HSE06 on r2SCAN+rVV10 geometries gives non-polar orthorhombic (Pbcn) ZrO2 with Sc on 12.5% of the cation sites and Nb on 12.5% of the cation sites (stress-free, one quasi-random Zr24Sc4Nb4O64 cell) (remark: not checked against measurements) a computed energy gap (counting any defect levels) of 5.15 eV.

HSE06 on r2SCAN+rVV10 geometries predicts that polar orthorhombic HfO2 with both Sn substitution (6.25% of cation sites) and uncompensated O-site vacancies (3.12% of O sites) (0 GPa, Hf30Sn2O62 quasirandom supercell, single configuration) (remark: not checked against measurements) has a computed energy gap (counting any defect levels) of 3.62 eV.

HSE06 on r2SCAN+rVV10 geometries gives wurtzite GaN doped with 8.33% Yb on the cation sites (zero external stress, single Ga44Yb4N48 SQS cell, concerted ferroelectric switching via layered hexagonal geometry) (remark: 4f levels left out) a computed energy gap (at the transition state) of 2.60 eV.

HSE06 on r2SCAN+rVV10 geometries gives polar orthorhombic (Pca21) HfO2 with Sn on 3.12% of the cation sites (stress-free, one quasi-random Hf31SnO64 cell, uniform polarization reversal with the polar and spacer layers swapping roles) a computed energy gap (at the transition state) of 6.18 eV.

HSE06 on r2SCAN+rVV10 geometries gives charge-compensated Ba-doped tetragonal Hf0.5Zr0.5O2 (P42/nmc) with Ba on 3.12% of cation sites and vacancies on 1.56% of O sites (in-plane cell vectors of the polar phase's (111) plane scaled by +2% biaxial strain, own orientation of lowest energy, one special quasi-random Zr16Hf15BaO63 cell) (remark: not checked against measurements; the tetragonal cell is distorted, and is tetragonal only on average) a computed energy gap (counting any defect levels) of 5.43 eV.

HSE06 on r2SCAN+rVV10 geometries gives wurtzite-type AlN with magnesium substituted on 25% and tantalum on 12.5% of the cation sites (ε = +3% (biaxial), (0001) film, Al30Mg12Ta6N48 SQS supercell, collective wurtzite-to-wurtzite inversion via the layered-hexagonal geometry) a computed energy gap (at the transition state) of 1.75 eV.

HSE06 gives polar o-Hf0.75Zr0.25O2 with 6.25% of the cations replaced by Sr and 3.12% of the O sites left vacant as compensation (0 GPa, Hf23Zr7Sr2O62 quasirandom supercell, single configuration) (remark: not checked against measurements) a computed energy gap (counting any defect levels) of 5.13 eV.

HSE06 on r2SCAN+rVV10 geometries predicts that Ce-alloyed polar Pca2₁ Hf0.5Zr0.5O2 with Ce on 6.25% of cation sites ((111) epitaxial film, -1% biaxial strain, alloy modeled by one Hf15Zr15Ce2O64 SQS) (remark: not checked against measurements) has a computed energy gap (counting any defect levels) of 4.04 eV.

HSE06 on r2SCAN+rVV10 geometries predicts that polar o-HfO2 with 3.12% of the cations replaced by Mn and 1.56% of the O sites left vacant as compensation (stress-free, one Hf31MnO63 SQS, most favourable unconstrained ferroelectric reversal path identified in a cell of 32 f.u.) has a computed energy gap (at the transition state) of 3.80 eV.

HSE06 on r2SCAN+rVV10 geometries predicts that Pca2_1 ZrO2:Mo with 12.5% Mo and 6.25% charge-compensating vacancies, both on the cation sublattice (all stresses relaxed to zero, one SQS model Zr26Mo4O64, homogeneous (not domain-wall) switching with polar and spacer layers swapped) (remark: the band's highest image may be no saddle) has a computed energy gap (at the transition state) of 3.75 eV.

HSE06 on r2SCAN+rVV10 geometries gives SrZrO3 in the hexagonal 4H structure (relaxed to zero stress, P31c symmetry) (remark: not checked against measurements; the 4H hexagonal cell's phonons weren't tested) a computed energy gap of 5.23 eV.

LDA gives P21/c Hf0.5Zr0.5O2 with 3.12% of the cations replaced by Mg, charge-balanced by O vacancies at 1.56% site concentration (in-plane cell vectors of the polar phase's (111) plane scaled by +3% biaxial strain, own orientation of lowest energy, one special quasi-random Zr16Hf15MgO63 cell) (remark: not checked against measurements) a computed energy gap (counting any defect levels) of 3.68 eV.

HSE06 on r2SCAN+rVV10 geometries gives polar o-HfO2 with 3.12% of the cations replaced by Ca and 1.56% of the O sites left vacant as compensation (film orientation (001), biaxial strain +2%, one Hf31CaO63 SQS, switching path: uniform, via Pbcm, oxygen through the cation planes) a computed energy gap (at the transition state) of 4.65 eV.

HSE06 on r2SCAN+rVV10 geometries predicts that antipolar orthorhombic (Pbca) ZrO2 with Co on 3.12% of the cation sites and compensating vacancies on 1.56% of the O sites (stress-free, one quasi-random Zr31CoO63 cell) (remark: not checked against measurements) has a computed energy gap (counting any defect levels) of 4.28 eV.

r²SCAN predicts that charge-compensated La-doped tetragonal Hf0.5Zr0.5O2 (P42/nmc) with La on 6.25% of cation sites and vacancies on 1.56% of O sites (in-plane cell vectors of the polar phase's (111) plane scaled by 0% biaxial strain, own orientation of lowest energy, one special quasi-random Hf15Zr15La2O63 cell) (remark: not checked against measurements; the tetragonal cell is distorted, and is tetragonal only on average) has a computed energy gap (counting any defect levels) of 4.50 eV.

LDA gives wurtzite-type AlN with boron substituted on 16.7% and lutetium on 16.7% of the cation sites (0 GPa, Al32B8Lu8N48 quasirandom supercell, single configuration) (remark: the same calculation in HSE06 missed its lab check) a computed energy gap (counting any defect levels) of 2.84 eV.

HSE06 on r2SCAN+rVV10 geometries gives zinc blende AlN with In on 4.17% of the cation sites (stress-free, one quasi-random Al46In2N48 cell) (remark: this method missed its lab check) a computed energy gap (counting any defect levels) of 4.49 eV.

PBEsol predicts that planar-constrained hexagonal h-Al0.75Sc0.25N with 8.33% of the cations replaced by Ga (in-plane lattice fixed to that of wurtzite (0001) at -3% biaxial strain, one Al32Sc12Ga4N48 special quasirandom structure) (remark: the same calculation in HSE06 missed its lab check) has a computed energy gap (counting any defect levels) of 1.91 eV.

HSE06 on r2SCAN+rVV10 geometries predicts that a (001) superlattice of anatase TiO2 and SiO2 (2 and 2 cation planes in turn, stress-free, space group P21/m) (remark: not checked against measurements) has a computed energy gap of 3.84 eV.

HSE06 on r2SCAN+rVV10 geometries gives polar orthorhombic (Pca21) HfO2 with Ce on 6.25% of the cation sites (clamped to the polar phase's (111) plane at 0% biaxial strain, in its own lowest orientation, one quasi-random Hf30Ce2O64 cell) (remark: not checked against measurements) a computed energy gap (counting any defect levels) of 4.01 eV.

HSE06 on r2SCAN+rVV10 geometries predicts that In- and Ta-codoped o-Hf0.5Zr0.5O2 (Pca2₁), In at 6.25% and Ta at 6.25% of the cation sublattice (0 GPa, one Hf14Zr14In2Ta2O64 quasirandom supercell, spatially uniform +P to −P switching, tetragonal pathway) has a computed energy gap (at the transition state) of 5.45 eV.

HSE06 on r2SCAN+rVV10 geometries gives polar orthorhombic (Pca21) ZrO2 with In on 12.5% of the cation sites and Nb on 12.5% of the cation sites (stress-free, one quasi-random Zr24In4Nb4O64 cell) (remark: not checked against measurements) a computed energy gap (counting any defect levels) of 4.61 eV.

LDA gives rock-salt MgO with 4 Be for Mg in 16 formula units (one quasi-random cell, (111) film at 0% biaxial strain, space group P1) (remark: not checked against measurements; for one orientation of the dopants) a computed energy gap of 4.85 eV.

HSE06 on r2SCAN+rVV10 geometries gives single-layer Bi2Se3 on top of polar single-layer α-In2Se3 (1×1 on 1×1 supercell, polar layer strained to match, polarization pointing away from Bi2Se3, which sits on the sixfold-coordinated side) (remark: not checked against measurements) a computed energy gap of 0.88 eV.

r²SCAN predicts that tetragonal (P42/nmc) ZrO2 co-doped with 6.25 at.% Y and 6.25 at.% Ta (cation basis) (in-plane cell vectors of the polar phase's (001) plane scaled by 0% biaxial strain, own orientation of lowest energy, one special quasi-random Zr28Y2Ta2O64 cell) (remark: not checked against measurements) has a computed energy gap (counting any defect levels) of 4.50 eV.

HSE06 gives monoclinic ZrO2, space group P21/c, with Zn on 3.12% and W on 3.12% of cation sites (0 GPa, Zr30ZnWO64 quasirandom supercell, single configuration) (remark: not checked against measurements) a computed energy gap (counting any defect levels) of 3.91 eV.

r²SCAN gives wurtzite AlN with Ca on 8.33% of the cation sites and Ge on 8.33% of the cation sites (stress-free, one quasi-random Al40Ca4Ge4N48 cell) (remark: the same calculation in HSE06 missed its lab check) a computed energy gap (counting any defect levels) of 2.97 eV.

HSE06 on r2SCAN+rVV10 geometries gives polar orthorhombic (Pca21) Hf0.5Zr0.5O2 with Ca on 3.12% of the cation sites and compensating vacancies on 1.56% of the O sites ((111) film at +3% biaxial strain, one quasi-random Zr16Hf15CaO63 cell) (remark: not checked against measurements) a computed energy gap (counting any defect levels) of 5.16 eV.

optB86b-vdW predicts that a bilayer heterojunction with a BN top layer and a polar CuBiP2Se6 bottom layer (commensurate √7×√7/1×1 stack, 19° relative rotation, matching strain applied to the polar layer, its dipole moment directed towards BN, which faces its copper side) (remark: not checked against measurements) has a computed energy gap of 1.18 eV.

HSE06 predicts that wurtzite AlN with In on 25% of the cation sites (stress-free, one quasi-random Al36In12N48 cell) (remark: this method missed its lab check) has a computed energy gap (counting any defect levels) of 3.71 eV.

HSE06 predicts that wurtzite Al0.67Sc0.33N with 8.33% Ti on the cation sublattice and 8.33% C on the anion sublattice (0 GPa, Al28Sc16Ti4C4N44 quasirandom supercell, single configuration) (remark: this method missed its lab check) has a computed energy gap (counting any defect levels) of 3.43 eV.

HSE06 on r2SCAN+rVV10 geometries predicts that wurtzite-type GaN with zinc substituted on 12.5% and titanium on 12.5% of the cation sites (stress-free, one Ga36Zn6Ti6N48 SQS, most favourable unconstrained ferroelectric reversal path identified in a cell of 48 f.u.) has a computed energy gap (at the transition state) of 2.49 eV.